## InGaAl5As7 (space group Cm), -2% uniaxial strain along [010]
GFN1-xTB (tight binding) results
energy difference ΔE with respect to the unstrained lattice: 1.947 meV per atom
uniaxial normal stress (compression negative): -1.428 GPa

## tetragonal NaSb (space group P4/mmm)
LDA+SOC results
mean Fermi velocity ⟨v_F⟩: 10.78 10⁵ m/s

## tetragonal TiNbO4 (space group P-4m2)
DFT-PBEsol results
DOS within ~0.2 eV of E_F: 0.705 states/eV per atom
spin polarisation near the Fermi level: 84.00 %
largest on-site spin moment: 0.467 μ_B

## trigonal GeBi2Sb2S7 (space group P-3m1)
HSE06@PBE results
theoretical minimum direct band gap: 0.854 eV

## trigonal Hg2SSe (space group P3m1)
MACE-MPA-0 (machine-learned potential) results
formation energy per atom: -0.17 eV atom⁻¹

## orthorhombic RuNb2WC4 (space group Pmm2)
DFT-PBEsol results
formation energy per atom: -0.10 eV atom⁻¹

## rhombohedral Ag2TaNbO6 (space group R3)
SevenNet-0 (machine-learned potential) results
remark: without LO-TO splitting
top zone-centre optical mode: 889 cm-1

## tetragonal LaCrO2S (space group P4/mmm)
RPBE results
remark: not the ground state
theoretical VBM–CBM gap: 0.00 eV

## monoclinic Ag5CuSn2 (space group Pm), +0.5% uniaxial strain along [001]
DFT-PBEsol results
DOS within ~0.2 eV of E_F: 0.262 states/eV per atom

## In4GaAl2P7 (space group R3m)
GFN1-xTB (tight binding) results
mean atomic volume: 24.2 Å³/atom

## rhombohedral MgZnTi2O6 (space group R3)
MACE-MPA-0 (machine-learned potential) results
formation energy per atom: -2.80 eV atom⁻¹

## BaCdPF (space group P4/nmm), +3% biaxial strain in the (001) plane
DFT (LDA) results
mean atomic volume: 21.3 Å³/atom

## monoclinic SnWO5 (space group Pm), +4.5% shear strain between [001] and [010]
PET-OMAD-S+D3(BJ) (machine-learned potential) results
remark: doubtful: the cells may differ in a second way, such as a distortion that only some of them made, so their differences needn't come from the stated change
energy difference ΔE with respect to the unstrained lattice: 2.128 meV per atom

## monoclinic Sn4Se5S3 (space group Cm), +1% uniaxial strain along [100]
DFT-PBE results
longest Sn–X distance (X = first-shell neighbor): 2.753 Å
average lateral strain: -0.210 %

## WSTe, sheet, +0.5% biaxial strain in its plane
DFT-PBE results
average nearest-neighbor distance ⟨d_NN⟩: 2.541 Å
distance between the outermost atomic planes: 3.380 Å
shortest bond length from W to its first coordination sphere: 2.448 Å
longest W–X distance (X = first-shell neighbor): 2.729 Å

## cubic Sc3TiN4 (space group Pm-3m)
DFT (LDA) results
mean atomic volume: 10.4 Å³/atom